Simulation summary

formula & symmetry & system & theory & remark & result \\
\hline
triclinic C$_{18}$H$_4$F$_4$N$_4$S$_4$ & P-1, No. 2 & pressure: 2 GPa & rVV10 & doubtful: the cell isn't fully relaxed & hole effective mass (harmonic mean over directions) 0.564 m_e \\
tetragonal tungsten trioxide & P-42$_1$m, No. 113 & under uniaxial strain of -2.4% in the [001] direction, other dimensions fixed & r²SCAN & doubtful & hole effective mass (harmonic mean over directions) 1.697 m_e \\
rhombohedral Cd$_3$PbS$_2$Te$_2$ & R3m, No. 160 & - & r²SCAN & - & hole effective mass (harmonic mean over directions) 0.352 m_e \\
orthorhombic AsBi$_2$K$_8$Rb$_4$Sb & Imm2, No. 44 & pressure: 4 GPa & GGA-PBEsol & doubtful & hole effective mass (harmonic mean over directions) 1.449 m_e \\
monoclinic Hf$_3$S$_5$Se & Cm, No. 8 & [010]–[100] shear strain: +2.25% & HLE17 & - & hole effective mass (harmonic mean over directions) 0.410 m_e \\
tetragonal BaIn$_2$Te$_4$ & I422, No. 97 & - & r²SCAN & - & hole effective mass (harmonic mean over directions) 0.355 m_e \\
ilmenite-type calcium stannate & - & [0001]–[1-100] shear strain: +2.25% & LMBJ & doubtful & hole effective mass (harmonic mean over directions) 2.598 m_e \\
monoclinic C$_7$H$_4$Br$_2$O & P2$_1$/m, No. 11 & - & r2SCAN+D3(BJ) & - & hole effective mass (harmonic mean over directions) 1.281 m_e \\
trigonal barium titanium sulfide & P3m1, No. 156 & - & GGA-PBEsol & - & hole effective mass (harmonic mean over directions) 0.956 m_e; arithmetic mean of the Voigt and Reuss shear moduli 23.72 GPa; Young's modulus (Voigt–Reuss–Hill average) 63.64 GPa; elastic tensor component C$_{11}$ 97.62 GPa; elastic tensor component C$_{12}$ 63.82 GPa \\
carbon dioxide phase III & - & pressure: 2 GPa & DFT-LDA & - & hole effective mass (harmonic mean over directions) 2.071 m_e \\
rhombohedral Al$_4$InN$_7$Sc$_2$ & R3m, No. 160 & - & r²SCAN & - & hole effective mass (harmonic mean over directions) 0.760 m_e \\
Y2TaNbO8 & P2 & - & SCAN & - & hole effective mass (harmonic mean over directions) 1.816 m_e \\
monoclinic CaCu$_2$SSiTe$_3$ & Pc, No. 7 & - & GGA-PBEsol & doubtful & hole effective mass (harmonic mean over directions) 0.360 m_e \\
rhombohedral COTe & R3m, No. 160 & +2% axial strain in the [11-20] direction & vdW-DF-cx & doubtful & hole effective mass (harmonic mean over directions) 1.614 m_e \\
monoclinic C$_4$MnNSe$_5$ & C2/c, No. 15 & - & r2SCAN+D3(BJ) & - & hole effective mass (harmonic mean over directions) 2.345 m_e \\
hexagonal AsBaCaH & P6$_3$mc, No. 186 & - & HSE & doubtful & hole effective mass (harmonic mean over directions) 1.611 m_e \\
rhombohedral Ba$_2$BiO$_6$Ta & R-3, No. 148 & - & HSE & doubtful & hole effective mass (harmonic mean over directions) 0.390 m_e \\
C12H8AuN5O3 & C2, monoclinic & -0.75% (001) biaxial strain & rVV10 & doubtful & hole effective mass (harmonic mean over directions) 2.417 m_e \\
rhombohedral LiTe$_2$Yb & R-3m, No. 166 & - & r²SCAN & 4f levels left out & hole effective mass (harmonic mean over directions) 0.390 m_e \\
Cu2ZnCdGa2S6 & P1 & - & r²SCAN & - & hole effective mass (harmonic mean over directions) 0.491 m_e \\
AlBNP & C2/m & - & DFT-LDA & - & hole effective mass (harmonic mean over directions) 0.632 m_e \\
monoclinic CdLi$_2$S$_2$Se$_2$Si & C2, No. 5 & - & GGA-PBEsol & - & hole effective mass (harmonic mean over directions) 1.314 m_e; arithmetic mean of the Voigt and Reuss shear moduli 16.77 GPa; Young's modulus (Voigt–Reuss–Hill average) 44.38 GPa; polycrystalline Poisson's ratio ν (Hill average) 0.323; longitudinal acoustic velocity (polycrystalline average) 4.215 km s⁻¹ \\
rhombohedral Ag$_2$Cl$_6$LiSb & R3, No. 146 & - & WC & - & hole effective mass (harmonic mean over directions) 2.258 m_e \\
orthorhombic LiNa$_3$S$_4$ & Amm2, No. 38 & - & r²SCAN & - & hole effective mass (harmonic mean over directions) 2.293 m_e \\